Computed values

tetragonal BaHfP2 (P4/nmm, no. 129) by PBEsol -> mass density 5.746 g/cm^3, nearest-neighbor distance averaged over all atoms 2.615 angstrom, a 4.844 angstrom, lattice parameter c 9.307 angstrom, Hf-site bond length averaged over the 5 nearest neighbours 2.512 angstrom